Computed values

| Formula | System | Functional | Remark | E_vac − E_F [eV] |
|---|---|---|---|---|
| S1 Te1 Ti1 | free-standing 2D crystal | DFT-PBEsol | doubtful | 5.12 |